Crystal	Symmetry	System	Theory	Remark	Result
MnPd₁₀	C2/m, No. 12	-	PBEsol+DMFT	doubtful: differences from other cells or methods may come from unequal k-meshes, smearings or other settings	maximum PM-phase persistent d-shell moment 4.113 μ_B; max. instantaneous d moment 4.189 μ_B
AgSe	I4/m, No. 87	uniaxially strained by -1.2% along [001]	HSE	-	average DOS within approximately ±0.2 eV of the Fermi level 0.274 states/eV per atom
C₁₄H₈S₆	P2₁/c, No. 14	at 2 GPa	PBEsol+D3(BJ)	-	effective mass of electrons 1.92 m0
Cd3Hg3Se5Te	P3m1	-	r2SCAN0	-	computed band gap E_g 0.73 eV
Sr2Ti2Sb2OF2	I4/mmm	+2.25% biaxial strain in the (001) plane, other dimensions held	GGA-PBEsol	-	average DOS within approximately ±0.2 eV of the Fermi level 0.416 states/eV per atom; strain energy per atom 12.45 meV/atom; average in-plane normal stress (+ tensile, − compressive) 4.355 GPa
Ta₂VWN₄	P3m1, No. 156	(0001)-plane biaxial strain: -3.6%	r²SCAN	-	cell volume per atom 9.5 Å^3/atom
PbPtO₄	P2/m, No. 10	constrained to the SnPtO₄ lattice	SevenNet-l3i5 (machine-learned potential)	-	G_Hill 51.56 GPa; Hill-averaged Young's modulus 141.5 GPa; Poisson's ratio from the Hill-averaged bulk and shear moduli 0.372; aggregate compressional wave velocity V_P 4.863 km s⁻¹; polycrystalline shear wave velocity 2.192 km s⁻¹; elastic Debye temperature θ_D 321.2 K
ScCuO₃	R3̄c, No. 167	constrained to the GdCuO₃ lattice	M06-SX	-	computed band gap E_g 0.00 eV
Al₂NP	R3m, No. 160	at 2 GPa	LC-ωPBE	-	cell volume per atom 14.4 Å^3/atom
Ru₃Ga₂B₂	Cmmm, No. 65	-	GGA-PBEsol	-	cell volume per atom 11.2 Å^3/atom
Mg3Ag4Al	I4/mmm	-	PET-MAD-S 1.6 (machine-learned potential)	-	formation energy per atom -0.20 eV/atom
Dy₄SiSe₃	I4/mmm, No. 139	-	PET-OMat-S (machine-learned potential)	-	compression modulus 74 GPa